| crystal | case | theory | remark | In 3d XPS binding energy shift vs. the mean over In atoms in the defect-free film [eV] |
|---|---|---|---|---|
| a-InGaZnO4 cooled at a rate of 270 × 10¹² K/s | In atom (with a share of the trapped electrons; neighbours O at 2.04, 2.14, 2.32 and 2.46 Å; nearest metal In at 2.84 Å; 3.39 Å from the defect) at interstitial H (charge -1; as a hydroxyl; nearest metals Ga at 2.3 Å, Ga at 2.3 Å, Zn at 2.4 Å, Zn at 2.5 Å and In at 3.2 Å) | LAK ΔSCF on r2SCAN geometries | not checked against measurements; a learned potential made the glass; metals trap two of the electrons, and in HSE06 such forms are almost never as stable as charge +1; includes a lasting rearrangement of the glass; without the cell's charged background, about 0.2 eV higher per unit of positive charge | -0.42 |